DFT results

r2SCAN with the gap of HSE06, with independent particles predicts that AgAcSe2 (space group P2_1/c) has a highest principal refractive index at 1310 nm of 2.81.